compound  space group  system  theory  remark  result
BaSrO2  P4/mmm, No. 123  (110) slab, d_slab = 10.9 Å  PBE+D4  -  ionization energy 3.04 eV
rock-salt MgSe  Fm-3m  (110) surface, 3.9 Å film  PBE  -  electron affinity 3.56 eV
TiVO4  Pmn21, No. 31  (100) slab, d_slab = 5.6 Å  PBE+U  doubtful: it includes the strain energy of another functional's geometry  surface energy 0.38 J/m2
zinc-blende SiGe  F-43m, No. 216  (110) slab, 9.9 Å thick hydrogen-passivated film  optB88-vdW  -  ionization energy 4.81 eV
In5GaTe6  -  two-dimensional crystal  PBEsol  -  mean electron effective mass 0.15 m_e
orthorhombic MgGeN2  -  -  PBEsol  -  volume 11.8 Å³/atom
Al  I4/mmm, No. 139  substitutional Zn, 1 of 36 replaced  MACE-MPA-0 (machine-learned potential)  -  substitution energy 0.11 eV
Mg2TiO4  P4122  N substituting for O (next to 3 Mg and 1 Ti), 1 in 16  LDA  -  net spin moment of the cell 1 μB; largest spin moment on one atom 0.472 μB